DFT results

Formula & Space group & System & Functional & Remark & Formation energy [eV] \\
\hline
MgCd2Zn4S7 & Cm & neutral S vacancy (site 6 of 7), 28-atom cell, from the pure elements & mBEEF & doubtful: it includes the strain energy of another functional's geometry & 3.14 \\